DFT-LDA gives trigonal CaSnSeO6 [P312] an electron effective mass of 0.47 electron masses.

rVV10 gives rhombohedral H6S2IBr [R3m] (remark: doubtful) a hole mass (harmonic mean over directions) of 0.875 m_e.